DFT results

Formula	Symmetry	Theory	Computed band gap [eV]
KLiSe	P4/nmm	GW (G0W0@PBE)	4.27